Computed values

At the TASK level, V_N defect in the interface region of Al2O3 on GaN(0001) (6.2 Å into the GaN from interface 2 (N-face (000-1) GaN against Al2O3), site bonded to 4 Ga) (remark: one site in one model; one charge is only metastable; the same calculation in HSE06 missed its lab check) shows an ε(+3/+2) − E_VBM, GaN of -0.08 eV, an ε(+3/+1) − E_VBM, GaN of -0.16 eV and an ε(+2/+1) − E_VBM, GaN of -0.24 eV.